DFT results

Task: estimate the GGA-PBE result for V_Mo^0 (site 1 of 2) in NbMo3S8 in P-6m2, No. 187 (36-site supercell).
Answer: DOS near EF (about ±0.4 eV) 0.409 states/eV per atom

Q: What does RPBE give for TaNb5N6 in P-62m, No. 189?
A: The DOS near EF (about ±0.4 eV) is 0.113 states/eV per atom.

Task: estimate the PBE+D3 result for Hg_Ga in GaAl in R-3m, No. 166 (on 1 of 25 sublattice sites) (remark: doubtful).
Answer: DOS near EF (about ±0.4 eV) 0.370 states/eV per atom

Task: estimate the r²SCAN result for famatinite Cu3SbS4 in I-42m, No. 121.
Answer: DOS near EF (about ±0.4 eV) 0.220 states/eV per atom